an isolated pair of neutral As and Hg atoms, lowest electronic state found, spin-unrestricted
functional: scalar-relativistic ωB97M-V
remark: unlike r2SCAN's
2M_S at R = 0.35 Å: 3
2M_S at R = 2.2 Å: 1

chromium–antimony neutral-atom pair in isolation, lowest-energy spin-unrestricted solution found
functional: scalar-relativistic ωB97M-V
remark: unlike r2SCAN's
2M_S at R = 0.45 Å: 1
2M_S at R = 1.5 Å: 3

carbon–tantalum neutral-atom pair in isolation, lowest-energy spin-unrestricted solution found
functional: scalar-relativistic LDA
remark: unlike r2SCAN's
2M_S at R = 1 Å: 1

an isolated pair of neutral Mo and Ba atoms, lowest electronic state found, spin-unrestricted
functional: scalar-relativistic r2SCAN
2M_S at R = 0.35 Å: 2
2M_S at R = 0.4 Å: 2
2M_S at R = 0.45 Å: 2
2M_S at R = 0.5 Å: 2
2M_S at R = 0.6 Å: 2
2M_S at R = 0.7 Å: 4

cadmium–cesium neutral-atom pair in isolation, lowest-energy spin-unrestricted solution found
functional: scalar-relativistic r2SCAN
2M_S at R = 0.35 Å: 1
2M_S at R = 0.4 Å: 1
2M_S at R = 0.45 Å: 1
2M_S at R = 0.5 Å: 3
2M_S at R = 0.7 Å: 5
2M_S at R = 0.8 Å: 3

nitrogen–silver neutral-atom pair in isolation, lowest-energy spin-unrestricted solution found
functional: scalar-relativistic r2SCAN
2M_S at R = 1 Å: 2
2M_S at R = 1.1 Å: 2
2M_S at R = 1.2 Å: 2
2M_S at R = 1.3 Å: 2
2M_S at R = 1.4 Å: 2
2M_S at R = 1.5 Å: 2

an isolated pair of neutral Al and Y atoms, lowest electronic state found, spin-unrestricted
functional: scalar-relativistic MP2
remark: unlike r2SCAN's
2M_S at R = 2 Å: 0.00
2M_S at R = 2.2 Å: 4

beryllium–mercury neutral-atom pair in isolation, lowest-energy spin-unrestricted solution found
functional: scalar-relativistic r2SCAN
2M_S at R = 1 Å: 2
2M_S at R = 1.1 Å: 2
2M_S at R = 1.2 Å: 2
2M_S at R = 1.3 Å: 2
2M_S at R = 1.4 Å: 2
2M_S at R = 1.5 Å: 2

neon–mercury neutral-atom pair in isolation, lowest-energy spin-unrestricted solution found
functional: scalar-relativistic r2SCAN
2M_S at R = 1.2 Å: 0.00
2M_S at R = 1.3 Å: 0.00
2M_S at R = 1.4 Å: 0.00
2M_S at R = 1.5 Å: 0.00
2M_S at R = 1.6 Å: 0.00
2M_S at R = 1.8 Å: 0.00

an isolated pair of neutral Be and Mn atoms, lowest electronic state found, spin-unrestricted
functional: scalar-relativistic PBE0
remark: unlike r2SCAN's
2M_S at R = 0.8 Å: 3

an isolated pair of neutral Na and Os atoms, lowest electronic state found, spin-unrestricted
functional: scalar-relativistic r2SCAN
2M_S at R = 2 Å: 3
2M_S at R = 2.2 Å: 3
2M_S at R = 2.4 Å: 3

an isolated pair of neutral Sr and Tl atoms, lowest electronic state found, spin-unrestricted
functional: scalar-relativistic Hartree-Fock
remark: unlike r2SCAN's
2M_S at R = 0.4 Å: 5
2M_S at R = 0.6 Å: 3
2M_S at R = 1.2 Å: 3
2M_S at R = 1.3 Å: 3
2M_S at R = 1.4 Å: 3

an isolated pair of neutral Cr and Ga atoms, lowest electronic state found, spin-unrestricted
functional: scalar-relativistic MP2
remark: less sure, as one determinant describes the pair poorly; unlike r2SCAN's
2M_S at R = 1.2 Å: 1

an isolated pair of neutral O and Ge atoms, lowest electronic state found, spin-unrestricted
functional: scalar-relativistic r2SCAN
2M_S at R = 1 Å: 0.00
2M_S at R = 1.1 Å: 0.00
2M_S at R = 1.2 Å: 0.00
2M_S at R = 1.3 Å: 0.00
2M_S at R = 1.4 Å: 0.00

sulfur–zinc neutral-atom pair in isolation, lowest-energy spin-unrestricted solution found
functional: scalar-relativistic r2SCAN
2M_S at R = 0.5 Å: 0.00
2M_S at R = 0.6 Å: 0.00
2M_S at R = 0.7 Å: 0.00
2M_S at R = 0.8 Å: 0.00
2M_S at R = 0.9 Å: 0.00
2M_S at R = 1 Å: 0.00

sodium–tin neutral-atom pair in isolation, lowest-energy spin-unrestricted solution found
functional: scalar-relativistic Hartree-Fock
remark: unlike r2SCAN's
2M_S at R = 0.9 Å: 3
2M_S at R = 1 Å: 3

an isolated pair of neutral Co and Sn atoms, lowest electronic state found, spin-unrestricted
functional: scalar-relativistic r2SCAN
2M_S at R = 0.3 Å: 1
2M_S at R = 0.35 Å: 3
2M_S at R = 0.4 Å: 1
2M_S at R = 0.45 Å: 3
2M_S at R = 0.5 Å: 3
2M_S at R = 0.6 Å: 1

tellurium–platinum neutral-atom pair in isolation, lowest-energy spin-unrestricted solution found
functional: scalar-relativistic r2SCAN
2M_S at R = 0.9 Å: 0.00
2M_S at R = 1 Å: 0.00
2M_S at R = 1.1 Å: 0.00
2M_S at R = 1.2 Å: 2
2M_S at R = 1.3 Å: 2
2M_S at R = 1.4 Å: 2

arsenic–gold neutral-atom pair in isolation, lowest-energy spin-unrestricted solution found
functional: scalar-relativistic r2SCAN
2M_S at R = 1.4 Å: 2
2M_S at R = 1.5 Å: 2
2M_S at R = 1.6 Å: 2
2M_S at R = 1.8 Å: 2
2M_S at R = 2 Å: 2
2M_S at R = 2.2 Å: 2

an isolated pair of neutral Al and S atoms, lowest electronic state found, spin-unrestricted
functional: scalar-relativistic r2SCAN
2M_S at R = 1.6 Å: 1
2M_S at R = 1.8 Å: 1

oxygen–manganese neutral-atom pair in isolation, lowest-energy spin-unrestricted solution found
functional: scalar-relativistic Hartree-Fock
remark: unlike r2SCAN's
2M_S at R = 0.8 Å: 3
2M_S at R = 0.9 Å: 3
2M_S at R = 1 Å: 3
2M_S at R = 1.1 Å: 5

aluminum–chlorine neutral-atom pair in isolation, lowest-energy spin-unrestricted solution found
functional: scalar-relativistic CCSD(T)
remark: unlike r2SCAN's
2M_S at R = 0.6 Å: 0.00

nickel–indium neutral-atom pair in isolation, lowest-energy spin-unrestricted solution found
functional: scalar-relativistic PBE0
remark: unlike r2SCAN's
2M_S at R = 0.35 Å: 1
2M_S at R = 0.5 Å: 1

ruthenium–antimony neutral-atom pair in isolation, lowest-energy spin-unrestricted solution found
functional: scalar-relativistic r2SCAN
remark: spin-contaminated, so the true ground state's may differ
2M_S at R = 2.2 Å: 1